Ag3PdMg2Gd2 (Pn-3m); DFT (PBE); ΔHf: -0.40 eV atom⁻¹
V2O3 (C2/c); r2SCAN meta-GGA; ΔHf: -2.65 eV atom⁻¹ [lab value: V2O3 (R-3c): formation enthalpy -1300 kJ/mol (298 K)]
AgK2P (Cmcm); DFT (PBE); ΔHf: -0.37 eV atom⁻¹
NdC4SeI (P-3m1); r2SCAN meta-GGA; ΔHf: -0.83 eV atom⁻¹
RhCo3N (Pm-3m); r2SCAN meta-GGA; ΔHf: 0.06 eV atom⁻¹
NbOCl2 (P2/c); r2SCAN meta-GGA; ΔHf: -2.08 eV atom⁻¹ [lab value: NbOCl2 (C2): formation enthalpy -2.01 eV/atom]
Pd2Mg15Ba2 (R-3m); r2SCAN meta-GGA; ΔHf: -0.10 eV atom⁻¹
MnMg4N4F (I-4); r2SCAN+rVV10; ΔHf: -1.20 eV atom⁻¹
MnYSi (P4/nmm); DFT (PBE); ΔHf: -0.58 eV atom⁻¹
TlI (I41md); r2SCAN+rVV10; ΔHf: -0.68 eV atom⁻¹ [lab value: TlI (Cmcm): formation enthalpy -123.8 kJ/mol (298 K)]
Be(BF4)F (P212121); r2SCAN meta-GGA; ΔHf: -3.20 eV atom⁻¹
Sr2MnRuO6 (P4/m); r2SCAN meta-GGA; ΔHf: -2.33 eV atom⁻¹
Al2Os (P6222), no spin; DFT (PBE); ΔHf: -0.53 eV atom⁻¹
Re2Na2BAs2 (I4/mmm); r2SCAN meta-GGA; ΔHf: -0.15 eV atom⁻¹
Sn2Cd2Ba (I4/mmm); r2SCAN meta-GGA; ΔHf: -0.43 eV atom⁻¹
CsIO4 (Pnma); r2SCAN meta-GGA; ΔHf: -0.75 eV atom⁻¹